| formula | space group | system | functional | remark | VBM depth below vacuum [eV] | lab value |
|---|---|---|---|---|---|---|
| zincblende AlAs(110) surface | - | t_film = 4.1 Å | PBE+D3(BJ) | - | 5.6 | AlAs (F-43m): ionisation energy = 6 eV |
| LiScS₂(112̄0) surface | No. 166 | t_film = 7.4 Å | DFT-PBEsol | - | 5.5 | - |
| BaSeS(010) surface | No. 9 | t_film = 4.9 Å | HSE06@PBE | - | 5.9 | - |
| Na₂SO₄-V(010) surface | - | t_film = 9.8 Å | HSE03 | - | 7.7 | - |
| ZrSnSe₄(110) surface | No. 74 | t_film = 5.4 Å | DFT-PBE | - | 5.6 | - |
| CoAlO₃(101̄1) surface | No. 148 | t_film = 7.9 Å | DFT-PBEsol | - | 5.8 | - |
| KLiZnS2 | I-4m2 | (100) surface, 7.8 Å film | DFT-PBEsol | - | 5.4 | - |
| Sb₂SeTe₂ | No. 160 | isolated sheet, N = 3 layers | DFT (LDA) | doubtful | 5.5 | - |